Computed values

Within AM05, VNbCSn in P-3m1 is found to have a D(E) averaged from about 0.4 eV below to about 0.4 eV above EF of 0.642 states/eV per atom. A neutral vacancy on the magnesium sublattice (V_{Mg}) (next to 2 La, 8 Mg and 2 Zn) in Mg4LaZn in Pmma, no. 51 (24 atoms/cell) was studied in OFR2, where its D(E) averaged from about 0.4 eV below to about 0.4 eV above EF equals 0.633 states/eV per atom. The neutral selenium self-interstitial (Se_{i}) in Sc6BSe5 in C2/m, no. 12 (36 atoms/cell) was studied in LDA, where its D(E) averaged from about 0.4 eV below to about 0.4 eV above EF equals 0.418 states/eV per atom. Within r²SCAN, a palladium substitutional on rhodium (Pd_{Rh}) (site 2 of 5) in MoFeRh14 in P4/mmm, no. 123 (1/28 substitution) (remark: doubtful) is found to have a D(E) averaged from about 0.4 eV below to about 0.4 eV above EF of 1.081 states/eV per atom, a spin polarization ratio near the Fermi energy of 1.14 %, a net spin magnetisation per cell of 7.27 Bohr magnetons and a highest spin magnetic moment among all atomic sites of 3.430 Bohr magnetons. Neutral interstitial hydrogen (H_{i}) in Sr2MgIr4Ge3 in P-4m2, no. 115 (30 atoms/cell) was studied in SG4, where its D(E) averaged from about 0.4 eV below to about 0.4 eV above EF equals 0.366 states/eV per atom. Within r²SCAN, a neutral vacancy on the selenium sublattice (V_{Se}) (site 2 of 9) in Pt5SSe9 in P3m1, no. 156 (60 atoms/cell) is found to have a D(E) averaged from about 0.4 eV below to about 0.4 eV above EF of 0.220 states/eV per atom. An arsenic substitutional on tin (As_{Sn}) in TaSn2 in P3_212, no. 153 (1/18 substitution) was studied in GGA-PBEsol, where its D(E) averaged from about 0.4 eV below to about 0.4 eV above EF equals 0.425 states/eV per atom. Within GGA-PBEsol, Mo substituting for W in VW2CN2 in P-6m2 (1 in 8) is found to have a D(E) averaged from about 0.4 eV below to about 0.4 eV above EF of 0.341 states/eV per atom. Within GFN1-xTB (tight binding), Si substituting for S in 1T-NbS2 in P-3m1 (2.78% Si) (remark: doubtful: the cells may differ in a second way, such as a distortion that only some of them made, so their differences needn't come from the stated change) is found to have a D(E) averaged from about 0.4 eV below to about 0.4 eV above EF of 0.902 states/eV per atom. Zr4Pd4Cu4Ga2AlIn in I-42m, no. 121 was studied in r²SCAN, where its D(E) averaged from about 0.4 eV below to about 0.4 eV above EF equals 0.391 states/eV per atom and its Zr2Pd2Cu2GaAl–Zr2Pd2Cu2GaIn mixing energy (P-4m2 endmembers as reference) equals -6.865 meV atom⁻¹. A neutral W vacancy in VW in Pm-3m (32-atom cell) was studied in GGA-PBEsol, where its D(E) averaged from about 0.4 eV below to about 0.4 eV above EF equals 0.900 states/eV per atom. TaW2Mo3 in P4/mmm was studied in rev-vdW-DF2, where its D(E) averaged from about 0.4 eV below to about 0.4 eV above EF equals 0.508 states/eV per atom. Within GGA-PBEsol, MgPd2As in Pnma, no. 62 is found to have a D(E) averaged from about 0.4 eV below to about 0.4 eV above EF of 0.328 states/eV per atom. Within vdW-DF-C09, LaPdGa2Ge in C2, no. 5 is found to have a D(E) averaged from about 0.4 eV below to about 0.4 eV above EF of 0.272 states/eV per atom. Pt6NiZn2 in Fmmm, no. 69 was studied in GGA-PBEsol, where its D(E) averaged from about 0.4 eV below to about 0.4 eV above EF equals 0.873 states/eV per atom. Within MS1, Au4Ag7Sb in C2/m is found to have a D(E) averaged from about 0.4 eV below to about 0.4 eV above EF of 0.261 states/eV per atom.